DFT results

Formula; Space group; Theory; Result
Bi6O8S; R-3; DFT-r2SCAN; "electron polaron coupling constant α 1.68; E_b (electron polaron) 77 meV; m*_pol (electron) 0.70 m_e; dimensionless Fröhlich hole–phonon coupling constant 3.32; hole polaron binding energy 154 meV; polaron-renormalized hole effective mass 4.2 m_e"
defect chalcopyrite cadmium aluminum sulfide; I-4; DFT-r2SCAN; "electron polaron coupling constant α 0.873; E_b (electron polaron) 35 meV; m*_pol (electron) 0.34 m_e; effective longitudinal optical phonon frequency 40 meV"